## intermetallic Pt$_{2}$Zn$_{2}$Sn (P-3m1)
DFT-PBEsol results
lowest q = 0 optical phonon frequency ν$_{opt}$ (minus sign if imaginary): 86.14 cm^-1
phonon resistivity ρ$_{ph}$ perpendicular to c at T = 300 K: 12.92 μΩ·cm
phonon contribution to the c-axis resistivity at 300 K: 22.86 μΩ·cm
electron-phonon mass enhancement parameter λ: 0.572
300 K electron mean free path: 7.037 nm